DFT results

Within r2SCAN+rVV10, the reaction InCH3(g) → InCH3* (adsorption of a growth species) on H/InN(0001) (three-quarters of the surface atoms H-terminated, A = 1.30 nm² per cell) (remark: not checked against measurements) is found to have an adsorbate binding energy Eb (negative if bound) of -2.39 eV.
Si adatoms on the ferromagnetic Ni(111) face (Si coverage 2.1 atoms/nm², lowest-energy site) was studied in BEEF-vdW on rescaled rev-vdW-DF2 geometries (remark: the same calculation in rev-vdW-DF2 missed its lab check on pure metals), where its adsorption energy of Si referenced to solid Si, negative if exothermic equals -0.42 eV.